Computed values

PET-OMat-S (machine-learned potential) predicts that a nanosheet of Janus PtSSe (space group P3m1, no. 156) (layer count 1) (remark: doubtful: it includes the strain energy of another functional's geometry) has a formation energy of -0.37 eV/atom.
DFT-PBEsol predicts that TiPdNi2Si4 (space group Pm) has a formation energy of -0.47 eV/atom.
DFT-PBEsol gives Ba2BiSb2 (space group Immm, no. 71) a formation energy of -0.86 eV/atom.
DFT (LDA) gives Y6GaBCPb (space group P4mm, no. 99) a formation energy of -0.48 eV/atom.
MACE-MPA-0+D3(BJ) (machine-learned potential) gives Ga4TeSeS2 (space group Cm, no. 8) a formation energy of -0.56 eV/atom.
DFT-r2SCAN predicts that InGaS2 (space group P63mc) (remark: doubtful: it includes the strain energy of another functional's geometry) has a formation energy of -0.72 eV/atom.
PBE+D3 gives AlInGa4N6 (space group Cm, no. 8) (remark: doubtful: it includes the strain energy of another functional's geometry) a formation energy of -0.53 eV/atom.
DFT (LDA) predicts that MgZnO2 (space group P4/mmm, no. 123) (remark: doubtful: it includes the strain energy of another functional's geometry) has a formation energy of -2.33 eV/atom.
WC gives zinc blende tin carbide (remark: doubtful: it includes the strain energy of another functional's geometry) a formation energy of 0.82 eV/atom.
DFT-r2SCAN gives Y2ScIn3Al2N8 (space group Pm, no. 6) (remark: doubtful: it includes the strain energy of another functional's geometry) a formation energy of -0.98 eV/atom.
SCAN gives Ag6AsPS6 (space group R3, no. 146) (remark: doubtful: it includes the strain energy of another functional's geometry) a formation energy of -0.16 eV/atom.
optB88-vdW gives Ge2NBr (space group Pmn2_1, no. 31) (remark: doubtful: it includes the strain energy of another functional's geometry) a formation energy of -0.30 eV/atom.